First-principles data

Calculations on Y5Ge3 on ZnO(0001) with r2SCAN with HSE06 band edges (remark: this method failed its lab check) yield an electron barrier of -0.64 eV and a hole barrier of 3.14 eV.

Calculations on SrMoO4(001) (scheelite structure) with a Cr(110) overlayer with r2SCAN+rVV10 with HSE06 band edges yield an electron barrier of 0.69 eV.